{"compound": "AlN(10-10), with one F on each top Al and one H on each top N", "system": "band of the antisymmetric Al-N stretch of NH bonded to three Al (7 modes per cell), 0.9 nm² supercell", "method": "DFT-PBEsol", "intensity-weighted ⟨ν̃_harm⟩ [cm⁻¹]": 638}
{"compound": "a-InGaZnO (In:Ga:Zn = 1:2:1)", "system": "Ga atom (bonded to 4 O; 2.46 Å from the defect) at interstitial H (charge +1; as a hydroxyl; nearest metals Ga at 2.5 Å, Zn at 2.5 Å, Zn at 2.6 Å, In at 2.8 Å and Ga at 3.0 Å)", "method": "DFT-r2SCAN", "remark": "such values missed their lab check; a learned potential made the glass", "⁷¹Ga NMR quadrupolar coupling parameter C_Q [MHz]": 17.5, "EFG asymmetry parameter η": 0.51}
{"compound": "TiAl3", "space_group": "I4/mmm, No. 139", "system": "vacancy-mediated Sb diffusion, replacing aluminum, with an aluminum-site vacancy as its partner", "method": "optB86b-vdW on r2SCAN geometries", "remark": "not checked against measurements", "solute–vacancy binding energy (positive = attractive) [eV]": 0.38}
{"compound": "InGaZnO4", "space_group": "P2/m, No. 10", "system": "defect pair of In-site W and antisite Zn on the Ga sublattice, ordered cation arrangement, at the In site with 6 O nearest neighbours, mean distance 2.19 Å, net magnetization 0 μB in charge state +2 and 1 μB in charge state +1", "method": "DFT-r2SCAN", "ΔQ (+2/+1) [amu^½ Å]": 7.43, "maximum ionic displacement between the +2 and +1 charge states [Å]": 0.54}
{"compound": "Si0.5Ge0.5(100)-2×1 capped with one F per dimer atom", "system": "etch step F(g) → F (on its neighbour Ge), with none of the surface's bonds parted (the first reaction of F• near the Ge-Ge back bond of (*Ge)(*Si)GeF2; once the site has reacted with 1 F2), near the site: one Ge atom starts bonded to Si at 2.37, Ge at 2.43, Ge at 2.44, Ge at 2.45 Å, 1.22 nm² cell", "method": "HSE06-D3(BJ)//r2SCAN+rVV10", "remark": "not checked against measurements; its electronic state is in doubt; one random arrangement of the alloy", "product energy with respect to the separated reactants [eV]": -2.25}
{"compound": "O/1T-HfS2 monolayer (single adatom)", "method": "rev-vdW-DF2", "remark": "the same calculation in r2SCAN+rVV10 missed its lab check on barriers; the adatom is metastable, as it's lower once it enters or rearranges the surface; it may sink or react before it hops", "hopping barrier along the easiest diffusion direction [eV]": 1.496}
{"compound": "Zr(NMe2)4 adsorbed on hydroxylated monoclinic HfO2(001), with 7.6 bridging OH per nm²", "system": "molecular adsorption, coverage 0.95 nm⁻²", "method": "ωB97M-V//r2SCAN+rVV10", "remark": "not checked against measurements; at best metastable, as a reacted form is lower in r2SCAN+rVV10", "adsorption energy E_ads (negative = exothermic) [eV]": -2.76}
{"compound": "antipolar Pbca ZrO2 (001) slab in vacuum (6 cation layers)", "system": "Y in the cation layer nearest the surface, 2 Y-for-Zr substitution and 1 missing O per 53 Å² cell, nothing adsorbed, axes of the 10.1 × 5.3 × 5.1 Å cell", "method": "r2SCAN+rVV10", "remark": "not checked against measurements; includes a lasting rearrangement of the host", "solution energy relative to bixbyite Y2O3 and monoclinic ZrO2 [eV per Y]": -0.261, "change in vacuum-level offset upon doping (face nearer the dopants minus far face) [eV]": -0.03}